{"formula": "monoclinic HZO", "sg": "Pc, no. 7", "case": "(010) surface, 5.3 Å slab", "xc": "DFT (PBE)", "surface energy [J/m2]": 1.06}
{"formula": "Al2In2AsSb3", "sg": "Amm2", "xc": "PET-OMAD-S (machine-learned potential)", "volume [Å³/atom]": 30.0}
{"formula": "Al2PSb", "sg": "R3m", "xc": "HSE06@PBE", "calculated widest gap near the Fermi level [eV]": 1.036, "calculated gap between filled and empty levels [eV]": 1.036}
{"formula": "SrAl4", "sg": "I4/mmm", "case": "neutral N interstitial, 25-atom cell", "xc": "r2SCAN meta-GGA", "density of states within about 0.4 eV of the Fermi level [states/eV per atom]": 0.231}
{"formula": "Ge2 Mo1 W1", "case": "(101̄0) thin film, ca. 8 Å thick, outermost germanium exchanged for silicon", "xc": "DFT (PBEsol)", "work function [eV]": 4.58}
{"formula": "tetragonal La1 Nb1 O8 Si2", "sg": "I4̄m2, no. 119", "xc": "DFT (PBEsol)", "elastic constant C33 [GPa]": 434.2, "elastic constant C44 [GPa]": 54.87, "Poisson's ratio (Hill average)": 0.337, "longitudinal speed of sound in a polycrystal [km/s]": 7.518, "transverse speed of sound in a polycrystal [km/s]": 3.725, "elastic Debye temperature [K]": 547.0}
{"formula": "SnGeS4", "sg": "P2/m", "case": "sheet, 3 layers", "xc": "PBE+D3(BJ)", "cleavage energy [J/m2]": 0.35}
{"formula": "rhombohedral Ag1 Li6 Zn1", "sg": "R3̄m, no. 166", "case": "neutral Liᵢ, periodic cell with 32 atoms", "xc": "DFT (PBE)", "density of states within about 0.4 eV of the Fermi level [states/eV per atom]": 0.394}
{"formula": "ZrS2", "case": "Se substituting for S in a sheet, 1 in 24", "xc": "HSE06 hybrid DFT", "remark": "doubtful", "calculated widest gap near the Fermi level [eV]": 1.842}
{"formula": "ZnCdTe2", "sg": "P4/mmm", "xc": "DFT (PBEsol)", "volume [Å³/atom]": 24.8}
{"formula": "tetragonal As2 O1 Sr4", "sg": "I4/mmm, no. 139", "xc": "MACE-MPA-0 (machine-learned potential)", "volume [Å³/atom]": 27.9}
{"formula": "monoclinic Bi1 Na1 O6 Ti1 Zr1", "sg": "Cm, no. 8", "xc": "HSE06 hybrid DFT", "calculated band gap [eV]": 4.40}
{"formula": "rhombohedral Ge1 S1 Sn1 Te1", "sg": "R3m, no. 160", "case": "(112̄0) surface, 6.2 Å slab", "xc": "DFT (PBEsol)", "calculated band gap [eV]": 0.35}
{"formula": "1T-chromium ditelluride", "case": "2D sheet, layer count 1", "xc": "RPBE", "work function [eV]": 5.04}
{"formula": "BaSr2HfTi2O9", "sg": "P-3m1", "xc": "DFT (PBE)", "volume [Å³/atom]": 13.1}
{"formula": "monoclinic Cd1 Ge2 O7 Sn1", "sg": "C2, no. 5", "xc": "r2SCAN meta-GGA", "remark": "doubtful: it includes the strain energy of another functional's geometry", "formation energy [eV/atom]": -1.75}